{"compound": "Zn3SeTe2", "space_group": "P3m1", "method": "Stillinger-Weber (force field)", "elastic constant C44 [GPa]": 25.25, "polycrystalline Poisson's ratio ν (Hill average)": 0.321, "isotropic aggregate V_P [km s⁻¹]": 4.396, "v_t (polycrystal) [km s⁻¹]": 2.259, "Debye temperature from elastic constants [K]": 252.7}
{"compound": "tetragonal Co11 Ta5", "space_group": "P4mm", "method": "MACE-MPA-0 (machine-learned potential)", "elastic constant C44 [GPa]": 106.6, "polycrystalline Poisson's ratio ν (Hill average)": 0.335, "isotropic aggregate V_P [km s⁻¹]": 4.994, "v_t (polycrystal) [km s⁻¹]": 2.488, "Debye temperature from elastic constants [K]": 355.6}
{"compound": "tetragonal Ge1 Mo1 Si3 Ta1", "space_group": "P4mm", "method": "PET-OMat-S (machine-learned potential)", "elastic constant C44 [GPa]": 159.3, "polycrystalline Poisson's ratio ν (Hill average)": 0.195, "isotropic aggregate V_P [km s⁻¹]": 6.604, "v_t (polycrystal) [km s⁻¹]": 4.063, "Debye temperature from elastic constants [K]": 546.4}
{"compound": "tetragonal Ba1 Li2 Se2", "space_group": "I4/mmm", "method": "PET-OMat-S (machine-learned potential)", "elastic constant C44 [GPa]": 16.26, "polycrystalline Poisson's ratio ν (Hill average)": 0.264, "isotropic aggregate V_P [km s⁻¹]": 3.855, "v_t (polycrystal) [km s⁻¹]": 2.183, "Debye temperature from elastic constants [K]": 252.5}